DFT-r2SCAN gives interstitial F in a stack of amorphous HfO$_{2}$ sandwiched between W(110) electrodes, with an excess of 6.2 O per nm² (d = 2.2 Å from the electrode's outermost plane, interface 1, 8.8×10¹³ cm^-2) (remark: one site in one model; only its sign was checked against measurements) a ΔΦ$_{B}$,n (> 0 when the effective work function increases) of 0.01 eV.

DFT-HSE06 predicts that W on Hf's site in a stack of orthorhombic Hf0.5Zr0.5O2 between W(001) electrodes (1.7 Å from the outer electrode plane, interface 1, nearest neighbours 6 O, 7.5×10¹³ per cm²) (remark: one site in one model; the defect moves or rebonds away from this site; includes another atom's leaving its site; another form of the defect shifts it differently; only its sign was checked against measurements) has a ΔΦ$_{B}$,n (> 0 when the effective work function increases) of 0.32 eV.

DFT-HSE06 predicts that Y substituting for Si in a stack of amorphous SiO$_{2}$ sandwiched between Mo(110) electrodes, with 1.8 nm⁻² of excess O (site in the amorphous SiO$_{2}$ film with 4 O bonds, 3.9 Å from the electrode's outermost plane at interface 1, 8.9×10¹³ cm⁻²) (remark: one site in one model; the defect moves or rebonds away from this site; includes a wider rearrangement of the stack; only its sign was checked against measurements) has a ΔΦ$_{B}$,n (> 0 when the effective work function increases) of 0.46 eV.

DFT-HSE06 predicts that an N vacancy in a stack of monoclinic HfO2(010) between TiN(001) electrodes with 3.7 more O per nm² (4.2 Å deep in the electrode from interface 1, site with 6 Ti nearest neighbours, areal density 9.4×10¹³ cm⁻²) (remark: one site in one model; includes a wider rearrangement of the stack; only its sign was checked against measurements) has a ΔΦ$_{B}$,n (> 0 when the effective work function increases) of 0.15 eV.

DFT-PBEsol predicts that Al in place of Si in the a-SiO$_{2}$ stack between TaN(001) electrodes, with an added 4.0 O/nm² (2.4 Å from the outer electrode plane, interface 1, nearest neighbours 4 O, 8.0×10¹³ per cm²) (remark: one site in one model; the defect moves or rebonds away from this site; includes another atom's leaving its site; only its sign was checked against measurements) has a ΔΦ$_{B}$,n (> 0 when the effective work function increases) of 0.36 eV.

LAK gives the O site occupied by Cl in a stack of amorphous HfO$_{2}$ between two TaN(001) contacts (2.0 angstrom from the electrode's outer atomic plane at interface no. 1, bonding partners 3 Hf and 1 Ta, 8.0×10¹³ per square centimetre) (remark: one site in one model; only its sign was checked against measurements) a ΔΦ$_{B}$,n (> 0 when the effective work function increases) of -0.24 eV.

DFT-HSE06 predicts that interstitial O in a TiN(001)/a-ZrO$_{2}$/TiN(001) stack (d = 2.0 Å from the electrode's outermost plane, interface 2, 8.6×10¹³ cm^-2) (remark: one site in one model; the defect moves or rebonds away from this site; includes a wider rearrangement of the stack; the oxide holds a little charge at the Fermi level; only its sign was checked against measurements) has a ΔΦ$_{B}$,n (> 0 when the effective work function increases) of -0.18 eV.

LAK predicts that an N vacancy in an O-enriched stack of amorphous SiO$_{2}$ between TiN(001) electrodes, 1.7 extra O per nm² (interface 1, first electrode layer from the oxide, 5 titanium neighbours, N = 8.6×10¹³ cm⁻²) (remark: one site in one model; only its sign was checked against measurements) has a ΔΦ$_{B}$,n (> 0 when the effective work function increases) of -0.02 eV.

DFT-HSE06 predicts that H_O in the Ti$_{3}$AlC(001)–m-HfO$_{2}$(001)–Ti$_{3}$AlC(001) capacitor stack (1.6 angstrom from the electrode's outer atomic plane at interface no. 1, bonding partners 2 Hf and 1 Ti, 7.5×10¹³ per square centimetre) (remark: one site in one model; run without spin; only its sign was checked against measurements) has a ΔΦ$_{B}$,n (> 0 when the effective work function increases) of 0.14 eV.

DFT-PBEsol gives interstitial H in a stack of amorphous Al2O3 between W(110) electrodes (1.1 Å from the electrode's outer plane at interface 1, 8.8×10¹³ per cm²) (remark: one site in one model; another form of the defect shifts it differently; only its sign was checked against measurements) a ΔΦ$_{B}$,n (> 0 when the effective work function increases) of -0.14 eV.

LAK gives interstitial O in a stack of monoclinic HfO2(010) between Mo(110) electrodes with 5.6 more O per nm² (d = 1.3 Å from the electrode's outermost plane, interface 1, 9.4×10¹³ cm^-2) (remark: one site in one model; only its sign was checked against measurements) a ΔΦ$_{B}$,n (> 0 when the effective work function increases) of 0.05 eV.

DFT-PBEsol predicts that a Mo vacancy in a stack of amorphous Al2O3 between Mo(110) electrodes (4.4 Å deep in the electrode from interface 1, site with 14 Mo nearest neighbours, areal density 8.9×10¹³ cm⁻²) (remark: one site in one model; only its sign was checked against measurements) has a ΔΦ$_{B}$,n (> 0 when the effective work function increases) of 0.05 eV.

DFT-PBEsol gives F-for-O substitution in the TaN(001)/a-Al$_{2}$O$_{3}$/TaN(001) stack (excess O: 4.8 nm⁻²) (2.1 angstrom from the electrode's outer atomic plane at interface no. 1, bonding partners 2 Al and 1 Ta, 8.0×10¹³ per square centimetre) (remark: one site in one model; only its sign was checked against measurements) a ΔΦ$_{B}$,n (> 0 when the effective work function increases) of -0.14 eV.

DFT-r2SCAN gives N on O's site in a stack of orthorhombic Hf0.5Zr0.5O2 between TiN(111) electrodes with 5.6 more O per nm² (1.3 Å from the electrode's outer plane at interface 2, at a site bonded to 3 Ti + 1 Zr, 6.3×10¹³ per cm²) (remark: one site in one model; the oxide holds a little charge at the Fermi level; only its sign was checked against measurements) a ΔΦ$_{B}$,n (> 0 when the effective work function increases) of 0.07 eV.

DFT-PBEsol gives C in place of O in the a-SiO$_{2}$ stack between Ru(0001) electrodes, with an added 1.1 O/nm² (1.1 angstrom from the electrode's outer atomic plane at interface no. 1, bonding partners 1 Ru and 1 Si, 10.5×10¹³ per square centimetre) (remark: one site in one model; the defect moves or rebonds away from this site; only its sign was checked against measurements) a ΔΦ$_{B}$,n (> 0 when the effective work function increases) of -0.10 eV.

DFT-PBEsol gives oxygen vacancy in Pt(111)/a-ZrO$_{2}$/Pt(111) stack (2.1 angstrom from the electrode's outer atomic plane at interface no. 2, bonding partners 1 Pt and 3 Zr, 9.9×10¹³ per square centimetre) (remark: one site in one model; includes a wider rearrangement of the stack; only its sign was checked against measurements) a ΔΦ$_{B}$,n (> 0 when the effective work function increases) of -0.14 eV.

LAK gives V_O in an amorphous-Al$_{2}$O$_{3}$ stack between TiN(001) electrodes (2.2 angstrom from the electrode's outer atomic plane at interface no. 1, bonding partners 3 Al and 1 Ti, 8.6×10¹³ per square centimetre) (remark: one site in one model; includes a wider rearrangement of the stack; only its sign was checked against measurements) a ΔΦ$_{B}$,n (> 0 when the effective work function increases) of 0.05 eV.

DFT-HSE06 predicts that interstitial-type O defect in an electrode/dielectric/electrode stack of TiN(001) and amorphous Ta$_{2}$O$_{5}$ with 5.2 more O per square nanometre (2.3 Å deep in the electrode from interface 1, areal density 8.6×10¹³ cm⁻²) (remark: one site in one model; the defect moves or rebonds away from this site; includes a wider rearrangement of the stack; only its sign was checked against measurements) has a ΔΦ$_{B}$,n (> 0 when the effective work function increases) of -0.06 eV.